| compound | space group | case | method | density of states within about 0.2 eV of the Fermi level [states/eV per atom] | energy relative to the unstrained cell [meV/atom] | mean in-plane stress, positive in tension [GPa] |
|---|---|---|---|---|---|---|
| tetragonal WGeSi | I4mm | +0.75% biaxial strain parallel to (001) | LAK | 0.081 | 2.328 | 3.505 |